First-principles data

Formula & Space group & System & Theory & Remark & Result \\
\hline
TaNi$_{9}$Ga$_{2}$ & P4/mmm & - & r2SCAN meta-GGA & - & compression modulus 216 GPa \\
RbZnSb & P-6m2 & - & r²SCAN+rVV10 & - & shear modulus 20 GPa; Young's modulus (Y) 49 GPa \\
BaMn3S4 & P21/m & - & r2SCAN meta-GGA & - & E$_{form}$ -1.35 eV/atom \\
Si$_{2}$O$_{3}$(SO$_{3}$) & C2/m & - & r²SCAN+rVV10 & - & E$_{form}$ -2.34 eV/atom \\
Sn$_{3}$GeTe$_{4}$ & Cm & - & r²SCAN+rVV10 & - & calculated density 6.32 g/cm^3; E$_{compound}$ − E$_{competing}$ phases 13 meV/atom; cohesive energy (E$_{coh}$) 3.28 eV/atom \\
Hf$_{3}$Tc$_{4}$Zn & P4/mmm & - & r2SCAN meta-GGA & - & net magnetic moment μ 0.00 μB/atom \\
Cd$_{33}$Br$_{64}$ & R$\bar{3}$ & - & r²SCAN+rVV10 & - & shear modulus 14 GPa; Young's modulus (Y) 37 GPa \\
Cu$_{5}$AlO$_{3}$S & P$\bar{1}$ & - & r²SCAN+rVV10 & - & E$_{form}$ -1.10 eV/atom \\
BiNi$_{2}$TiO$_{6}$ & R$\bar{3}$ & - & r²SCAN+U+rVV10 & - & maximum local magnetic moment 1.70 μB; saturation magnetisation μ_0M_s 0.00 T; energy gain of the FM state over the most stable alternative spin configuration -13 meV per magnetic atom \\
Zr2CO6 & P-1 & - & r²SCAN+rVV10 & - & cell volume per atom 12.4 Å3/atom \\
MnFeHfN3 & Pnma & - & r2SCAN meta-GGA & - & cell volume per atom 10.6 Å3/atom \\
Li$_{5}$MgMnN$_{4}$ & Pmmn & - & r²SCANh & the magnetic order is undecided & net magnetic moment μ 0.00 μB/atom \\
Mg$_{4}$VO$_{5}$ & P$\bar{3}$m1 & - & r2SCAN meta-GGA & - & calculated density 4.02 g/cm^3; E$_{compound}$ − E$_{competing}$ phases 58 meV/atom; cohesive energy (E$_{coh}$) 5.34 eV/atom \\
Nb$_{2}$Fe & P$\bar{3}$m1 & (0001) surface & r2SCAN meta-GGA & - & γ$_{surf}$ 2.43 J/m2 \\
MnCo & Imma & - & r2SCAN meta-GGA & - & E$_{form}$ -0.10 eV/atom \\
Li$_{2}$Cr$_{2}$B$_{4}$O$_{9}$(OH)$_{3}$ & P1 & - & r²SCANh & - & E$_{form}$ -2.17 eV/atom \\